DFT results

Co3Pt4Cu in P4/mmm, (110) surface, 9.5 Å film by optB88-vdW -> density of states within about 0.2 eV of the Fermi energy 1.230 states/eV per atom, spin polarization near the Fermi level -68.79 %, largest single-site spin moment (m_max) 2.040 Bohr magnetons
ScCr2Te4 in C2/m by LDA -> density of states within about 0.2 eV of the Fermi energy 0.540 states/eV per atom, spin polarization near the Fermi level 43.85 %, largest single-site spin moment (m_max) 3.153 Bohr magnetons
CuZnAs in F4̄3m by MS-PBEl -> density of states within about 0.2 eV of the Fermi energy 0.243 states/eV per atom, average band velocity magnitude at E_F 8.590 10⁵ m/s
RuIrCo4 in Amm2 by r2SCAN -> density of states within about 0.2 eV of the Fermi energy 0.949 states/eV per atom, spin polarization near the Fermi level -20.27 %, largest single-site spin moment (m_max) 1.847 Bohr magnetons
MnNbO₄ in I4̄m2 by PBEsol -> density of states within about 0.2 eV of the Fermi energy 0.228 states/eV per atom, spin polarization near the Fermi level 74.00 %, G_Hill 51.26 GPa, Young's modulus (Voigt–Reuss–Hill average) 138.8 GPa, C11 332.7 GPa, C12 107.0 GPa
AuIn3 in Pmmn, (100) surface, 10.4 Å film by r²SCAN+D3(BJ)-ATM+SOC -> density of states within about 0.2 eV of the Fermi energy 0.440 states/eV per atom
RbCuTe₃ in C2/c, (001) surface plane, 15.4 Å film by r²SCAN+SOC -> density of states within about 0.2 eV of the Fermi energy 0.372 states/eV per atom
Fe₂Ge, (110) slab, about 11 Å thick, with Co for the outermost Fe by HISS -> density of states within about 0.2 eV of the Fermi energy 0.262 states/eV per atom, spin polarization near the Fermi level -3.08 %, largest single-site spin moment (m_max) 3.050 Bohr magnetons
Co4Ga3Al in P4/mmm, (110) surface, 4.0 Å film by HISS -> density of states within about 0.2 eV of the Fermi energy 0.238 states/eV per atom, spin polarization near the Fermi level 29.00 %, largest single-site spin moment (m_max) 1.763 Bohr magnetons
V₂ZnN in R3̄m, (112̄0) surface plane, 8.6 Å film by PBEsol -> density of states within about 0.2 eV of the Fermi energy 0.743 states/eV per atom
SrNi₂Si in Pmmn, (100) surface plane, 6.0 Å film by r²SCAN+rVV10 -> density of states within about 0.2 eV of the Fermi energy 0.621 states/eV per atom
PtPd₈Sn₂ in Immm, (001) surface plane, 11.8 Å film by r²SCAN+SOC -> density of states within about 0.2 eV of the Fermi energy 0.535 states/eV per atom
Ta₃NbC in C2/m, (110) surface plane, 12.5 Å film by HSE06 -> density of states within about 0.2 eV of the Fermi energy 0.562 states/eV per atom
Nd2Ni2Al in Immm by HISS -> density of states within about 0.2 eV of the Fermi energy 0.515 states/eV per atom, spin polarization near the Fermi level 5.99 %, largest single-site spin moment (m_max) 3.059 Bohr magnetons
WRu₂Ga in P4/mmm by PBEsol -> density of states within about 0.2 eV of the Fermi energy 0.599 states/eV per atom, average band velocity magnitude at E_F 4.904 10⁵ m/s, G_Hill 115.0 GPa, Young's modulus (Voigt–Reuss–Hill average) 303.3 GPa, C11 401.2 GPa, C12 192.1 GPa
CrRh in P4/mmm by v2-sregTM -> density of states within about 0.2 eV of the Fermi energy 0.858 states/eV per atom, average band velocity magnitude at E_F 4.364 10⁵ m/s
VO₂ (vanadium dioxide) in Cmcm, (110) surface plane, 9.3 Å film by PBEsol -> density of states within about 0.2 eV of the Fermi energy 0.481 states/eV per atom, spin polarization near the Fermi level 99.53 %, largest single-site spin moment (m_max) 1.025 Bohr magnetons
Ti₄SbN₂S in P6̄m2 by r²SCAN+D3(BJ) -> density of states within about 0.2 eV of the Fermi energy 0.469 states/eV per atom
Nb8V2Mo, (100) film, about 8 Å thick (on the ordered crystal's own axes), with W for the outermost V by r2SCAN (remark: doubtful) -> density of states within about 0.2 eV of the Fermi energy 0.949 states/eV per atom
YIrGa in Pnma, (001) surface plane, 11.5 Å film by r2SCAN -> density of states within about 0.2 eV of the Fermi energy 0.631 states/eV per atom
VMoRu in P4/nmm, (110) surface plane, 8.5 Å film by r²SCAN+SOC -> density of states within about 0.2 eV of the Fermi energy 0.848 states/eV per atom
TaH₂ (tantalum dihydride), (111) slab, about 10 Å thick, with Cl for the outermost H by HSE12 -> density of states within about 0.2 eV of the Fermi energy 0.275 states/eV per atom
Ti6ZnAs2 in P-62m, (10-10) surface, 5.9 Å film by HSE06 -> density of states within about 0.2 eV of the Fermi energy 1.109 states/eV per atom
Sc₂ZnAl₃ in P6₃/mmc, (101̄0) surface plane, 9.2 Å film by HSE06 -> density of states within about 0.2 eV of the Fermi energy 0.584 states/eV per atom